First-principles data

Q: What does CHGNet 0.3.0+D3(BJ) (machine-learned potential) give for ordered Zr0.5Ti0.5Cl4 in P2 (+1.5% (001) biaxial strain, out-of-plane dimension fixed)?
A: The energy difference ΔE with respect to the unstrained lattice is 1.240 meV atom⁻¹ and the mean in-plane normal stress in the tension-positive convention is 0.492 GPa.

Q: What does DFT (PBEsol) give for ReO3-type WO3 ((110) in-plane biaxial strain of -2%)?
A: The energy difference ΔE with respect to the unstrained lattice is 16.28 meV atom⁻¹ and the mean in-plane normal stress in the tension-positive convention is -9.765 GPa.

Task: estimate the EAM (force field) result for Fe2PtNi9 in P4/mmm (uniaxially strained by +2% along [100]).
Answer: energy difference ΔE with respect to the unstrained lattice 1.532 meV atom⁻¹ and uniaxial stress σ (positive in tension) 2.270 GPa

Task: estimate the MACE-MPA-0 (machine-learned potential) result for CdCoO2 in R-3m ((11-20) in-plane biaxial strain of -1.2%).
Answer: energy difference ΔE with respect to the unstrained lattice 2.732 meV atom⁻¹ and mean in-plane normal stress in the tension-positive convention -3.088 GPa

Task: estimate the PET-OMat-S (machine-learned potential) result for AlAs (-3% (001) biaxial strain, out-of-plane dimension fixed).
Answer: energy difference ΔE with respect to the unstrained lattice 21.70 meV atom⁻¹ and mean in-plane normal stress in the tension-positive convention -5.199 GPa

Q: What does MACE-MPA-0 (machine-learned potential) give for Ga4Al2P5Sb in Cm ((010) in-plane biaxial strain of -0.8%)?
A: The energy difference ΔE with respect to the unstrained lattice is 1.369 meV atom⁻¹ and the mean in-plane normal stress in the tension-positive convention is -1.239 GPa.

Task: estimate the DFT (PBE) result for a sheet of TiSnS4 (biaxially strained in plane by +2%).
Answer: energy difference ΔE with respect to the unstrained lattice 6.453 meV atom⁻¹ and average in-plane stress σ_2D (+ tensile, − compressive) 1.537 N/m

Q: What does SevenNet-l3i5 (machine-learned potential) give for Ta2NbN3 in P-62m (+3% uniaxial strain along [0001])?
A: The energy difference ΔE with respect to the unstrained lattice is 15.57 meV atom⁻¹ and the uniaxial stress σ (positive in tension) is 14.43 GPa.

Q: What does PET-MAD-S 1.6 (machine-learned potential) give for tetragonal CrB in I4_1/amd (+4.5% shear deformation between [110] and [001])?
A: The energy difference ΔE with respect to the unstrained lattice is 10.27 meV atom⁻¹ and the shear stress σ_s is 9.017 GPa.

Q: What does DFT (r2SCAN) give for TaNbO5 in Pm (+2.4% biaxial strain in the (001) plane)?
A: The energy difference ΔE with respect to the unstrained lattice is 23.45 meV atom⁻¹ and the mean in-plane normal stress in the tension-positive convention is 11.06 GPa.

Q: What does PET-OMat-S (machine-learned potential) give for Ga5AlP3As3 in Pmm2 (uniaxially strained by -1% along [001])?
A: The energy difference ΔE with respect to the unstrained lattice is 0.535 meV atom⁻¹ and the uniaxial stress σ (positive in tension) is -0.770 GPa.

Task: estimate the PET-MAD-S 1.6 (machine-learned potential) result for alpha-NaVO3 (+2% (001) biaxial strain, out-of-plane dimension fixed).
Answer: energy difference ΔE with respect to the unstrained lattice 2.447 meV atom⁻¹ and mean in-plane normal stress in the tension-positive convention 1.337 GPa